Relaxed structures from a DFT study of these cases:
- solid Zr(C12H24N3)2Cl2 (C12H24N3 has SMILES CC(C)N=C([N-]C(C)C)N1CCCCC1); molecular crystal, hypothetical packing copied from the Ti analogue
- gaseous Zr(C12H24N3)2Cl2 (C12H24N3 has SMILES CC(C)N=C([N-]C(C)C)N1CCCCC1); hypothetical packing copied from the Ti analogue

They can include metastable forms, forms that only their symmetry keeps from distorting, and reference structures, such as a clean host or a free molecule. Many lattices were held, and may come from another functional.

The crystal (Zr(C12H24N3)2Cl2), relaxed in rev-vdW-DF2 with the lattice free:
{"group": "P-1", "cell": {"a": 8.218, "b": 13.496, "c": 13.512, "alpha": 86.09, "beta": 75.82, "gamma": 82.32}, "sites": [["C", "2i", 0.0094, 0.3234, 0.7882], ["C", "2i", 0.0133, 0.5771, 0.1599], ["C", "2i", 0.0156, 0.0427, 0.829], ["C", "2i", 0.0749, 0.1675, 0.5328], ["C", "2i", 0.0946, 0.4032, 0.2185], ["C", "2i", 0.1627, 0.7108, 0.2068], ["C", "2i", 0.1655, 0.9844, 0.1473], ["C", "2i", 0.1799, 0.5541, 0.6583], ["C", "2i", 0.2099, 0.5892, 0.5457], ["C", "2i", 0.2128, 0.1747, 0.434], ["C", "2i", 0.2266, 0.0697, 0.2875], ["C", "2i", 0.2371, 0.9979, 0.0326], ["C", "2i", 0.2657, 0.2804, 0.4149], ["C", "2i", 0.2767, 0.6285, 0.2492], ["C", "2i", 0.2942, 0.5305, 0.1947], ["C", "2i", 0.2957, 0.3702, 0.9962], ["C", "2i", 0.3464, 0.5418, 0.6924], ["C", "2i", 0.3494, 0.3292, 0.0937], ["C", "2i", 0.3641, 0.9501, 0.4028], ["C", "2i", 0.4089, 0.8366, 0.3941], ["C", "2i", 0.4284, 0.1893, 0.6878], ["C", "2i", 0.4442, 0.1397, 0.7908], ["C", "2i", 0.4524, 0.2263, 0.0771], ["C", "2i", 0.4969, 0.0273, 0.7795], ["Cl", "2i", 0.0657, 0.7743, 0.9326], ["Cl", "2i", 0.2701, 0.8249, 0.6709], ["H", "2i", 0.0204, 0.1099, 0.8696], ["H", "2i", 0.0419, 0.7859, 0.4757], ["H", "2i", 0.0456, 0.0899, 0.5507], ["H", "2i", 0.0633, 0.0567, 0.7462], ["H", "2i", 0.0693, 0.5891, 0.0769], ["H", "2i", 0.0787, 0.3319, 0.7074], ["H", "2i", 0.0867, 0.2673, 0.8259], ["H", "2i", 0.0936, 0.5923, 0.5182], ["H", "2i", 0.1001, 0.9809, 0.8539], ["H", "2i", 0.1075, 0.452, 0.8334], ["H", "2i", 0.1135, 0.1939, 0.598], ["H", "2i", 0.132, 0.4807, 0.6645], ["H", "2i", 0.1467, 0.7797, 0.2493], ["H", "2i", 0.1581, 0.3359, 0.4067], ["H", "2i", 0.1636, 0.0614, 0.0015], ["H", "2i", 0.2113, 0.3217, 0.9768], ["H", "2i", 0.223, 0.7295, 0.1262], ["H", "2i", 0.2233, 0.6151, 0.3317], ["H", "2i", 0.2284, 0.4467, 0.0052], ["H", "2i", 0.2316, 0.9301, 0.9931], ["H", "2i", 0.2432, 0.9676, 0.4589], ["H", "2i", 0.2437, 0.9222, 0.1769], ["H", "2i", 0.2525, 0.664, 0.5349], ["H", "2i", 0.3033, 0.8053, 0.3749], ["H", "2i", 0.3079, 0.5366, 0.4983], ["H", "2i", 0.3126, 0.3008, 0.4798], ["H", "2i", 0.3223, 0.1618, 0.6652], ["H", "2i", 0.3233, 0.1514, 0.8488], ["H", "2i", 0.3268, 0.1241, 0.441], ["H", "2i", 0.3273, 0.5184, 0.7738], ["H", "2i", 0.3633, 0.5406, 0.1136], ["H", "2i", 0.3666, 0.4706, 0.231], ["H", "2i", 0.3674, 0.284, 0.3451], ["H", "2i", 0.3696, 0.0131, 0.0158], ["H", "2i", 0.3779, 0.1726, 0.0562], ["H", "2i", 0.3929, 0.9927, 0.7613], ["H", "2i", 0.3974, 0.2712, 0.6936], ["H", "2i", 0.3996, 0.6136, 0.682], ["H", "2i", 0.4039, 0.651, 0.2408], ["H", "2i", 0.4078, 0.3723, 0.9319], ["H", "2i", 0.4208, 0.8041, 0.4695], ["H", "2i", 0.4329, 0.7684, 0.9845], ["H", "2i", 0.4343, 0.379, 0.1109], ["H", "2i", 0.4393, 0.4853, 0.647], ["H", "2i", 0.4617, 0.8266, 0.1804], ["H", "2i", 0.4644, 0.9804, 0.4298], ["H", "2i", 0.4797, 0.0097, 0.1496], ["H", "2i", 0.4928, 0.1975, 0.1467], ["N", "2i", 0.0531, 0.6237, 0.7232], ["N", "2i", 0.1268, 0.5016, 0.2016], ["N", "2i", 0.1497, 0.1444, 0.3494], ["N", "2i", 0.1682, 0.0749, 0.2012], ["N", "2i", 0.2034, 0.323, 0.1815], ["N", "2i", 0.3512, 0.9956, 0.3033], ["Zr", "2i", 0.0089, 0.2172, 0.2336]]}

A free molecule (24 C, 2 Cl, 48 H, 6 N and 1 Zr atoms), relaxed in rev-vdW-DF2:
81
pbc="F F F"
H -4.539 0.279 -1.128
H -4.941 0.924 -2.747
H -3.876 1.848 -1.652
H -2.021 1.875 -3.493
H -1.53 0.342 -4.26
H -3.158 1.006 -4.559
H -0.5 -3.538 2.629
H -2.088 -3.023 1.995
H -1.058 -1.855 2.841
H 1.591 -1.681 0.117
H 1.626 -2.813 1.504
H 1.19 -1.099 1.753
H 1.077 -0.43 -2.402
H 1.948 0.715 -3.463
H 0.34 1.139 -2.812
H 1.305 3.303 -1.774
H 2.872 2.873 -2.523
H 2.781 3.219 -0.779
H -0.021 3.952 3.097
H -0.328 3.276 4.723
H -1.476 2.974 3.386
H -1.261 0.402 3.718
H -0.205 0.781 5.108
H 0.379 -0.309 3.825
H -0.666 -3.397 -3.018
H -1.205 -1.763 -3.47
H -2.845 -3.327 0.03
H -1.729 -4.423 -0.835
H 3.386 3.829 1.298
H 1.984 3.641 2.368
H 4.369 1.672 0.224
H 3.538 0.152 0.68
H -3.454 -2.627 -4.058
H -2.231 -3.623 -4.874
H -4.04 -5.139 -1.242
H -4.497 -3.514 -1.805
H 3.42 2.543 4.089
H 4.146 4.093 3.612
H 4.351 0.332 2.991
H 5.728 0.457 1.871
H -2.439 -5.38 -3.134
H -4.052 -5.016 -3.769
H 5.724 2.936 2.087
H 5.853 2.206 3.696
H -3.272 -0.873 -2.925
H -0.385 -3.176 0.147
H 2.926 0.75 -1.226
H 1.402 1.902 3.576
Cl -1.416 3.161 -1.018
Cl -2.999 1.238 1.678
N -1.977 -2.475 -1.662
N 2.665 1.864 1.489
N -1.89 -0.079 -1.565
N -1.099 -1.202 0.203
N 1.109 1.054 -0.189
N 0.299 1.585 1.822
C -4.143 0.836 -1.992
C -2.373 0.878 -3.797
C -1.045 -2.709 2.15
C 1.099 -1.953 1.063
C 1.29 0.635 -2.584
C 2.248 2.756 -1.622
C -0.411 3.079 3.643
C -0.221 0.592 4.023
C -1.546 -2.715 -3.04
C -2.51 -3.642 -0.967
C 2.935 3.177 2.079
C 3.852 1.137 1.051
C -2.645 -3.359 -3.886
C -3.669 -4.244 -1.767
C 3.906 3.078 3.254
C 4.822 0.975 2.225
C -3.217 -4.595 -3.187
C 5.177 2.333 2.836
C -2.927 0.119 -2.589
C -0.375 -2.309 0.831
C 1.96 1.271 -1.367
C 0.347 1.799 3.27
C -1.654 -1.291 -1.013
C 1.397 1.52 1.041
Zr -1.108 1.067 0.17

A free molecule (24 C, 2 Cl, 48 H, 6 N and 1 Zr atoms), relaxed in rev-vdW-DF2:
81
pbc="F F F"
H 3.851 -2.454 1.605
H 4.662 -1.88 3.091
H 4.394 -0.761 1.726
H 3.093 0.866 3.296
H 1.786 0.226 4.328
H 3.478 -0.248 4.636
H -1.724 -3.68 -1.707
H -0.136 -4.078 -0.99
H -0.255 -2.796 -2.207
H -2.141 -0.361 0.023
H -2.893 -1.523 -1.113
H -1.473 -0.565 -1.616
H -0.87 0.839 2.321
H -0.772 2.481 3.024
H 0.715 1.63 2.516
H 1.339 3.611 0.97
H -0.12 4.451 1.575
H 0.131 4.248 -0.176
H 2.612 2.144 -3.755
H 2.362 1.074 -5.164
H 3.1 0.438 -3.665
H 1.285 -1.419 -3.502
H 0.665 -0.795 -5.056
H -0.434 -0.948 -3.662
H 0.658 -4.634 2.72
H 0.051 -4.259 1.094
H -0.007 -1.174 3.905
H 0.584 -2.756 4.488
H -0.042 4.603 -2.397
H 0.892 3.342 -3.223
H -2.139 3.85 -1.052
H -2.471 2.091 -1.088
H -2.277 -4.128 1.956
H -1.552 -5.661 2.484
H -1.703 -2.39 5.32
H -2.304 -2.099 3.67
H -0.962 3.015 -4.862
H -0.53 4.738 -4.793
H -3.05 2.191 -3.474
H -4.007 3.399 -2.584
H -1.08 -4.721 4.727
H -2.793 -4.463 4.357
H -2.44 5.203 -3.282
H -3.047 4.363 -4.719
H 2.247 -2.082 3.467
H -1.544 -2.693 0.585
H -1.555 2.611 0.716
H 0.194 1.398 -3.984
Cl 3.328 1.633 0.562
Cl 3.214 -1.423 -1.474
N 0.055 -2.647 2.429
N -0.736 2.641 -2.104
N 1.63 -0.92 1.827
N 0.251 -1.676 0.233
N 0.006 1.456 -0.12
N 0.902 0.878 -2.082
C 3.959 -1.6 2.29
C 2.744 -0.021 3.846
C -0.771 -3.255 -1.352
C -1.937 -1.095 -0.771
C -0.342 1.805 2.268
C 0.262 3.764 0.803
C 2.337 1.124 -4.064
C 0.594 -0.696 -3.961
C -0.124 -4.072 2.161
C -0.154 -2.26 3.82
C -0.129 3.653 -2.971
C -2.101 2.936 -1.684
C -1.501 -4.566 2.608
C -1.563 -2.666 4.262
C -0.976 3.911 -4.216
C -2.987 3.143 -2.916
C -1.773 -4.17 4.063
C -2.42 4.238 -3.822
C 2.603 -1.209 2.893
C -1.019 -2.211 -0.258
C -0.477 2.421 0.876
C 0.952 0.732 -3.538
C 0.641 -1.783 1.513
C 0.039 1.697 -1.444
Zr 1.712 -0.008 -0.204
